Calculated properties

According to PET-OMat-S (machine-learned potential), NbTaCN (Pmm2, orthorhombic) has a relative energy taking the Cm atomic ordering with 75% unlike-species pairs as zero of -0.474 meV atom⁻¹.